DFT results

Calculations on the heazlewoodite-type trinickel diselenide (0001) surface (14.2 Å film) with DFT-LDA yield a work function of 5.27 eV.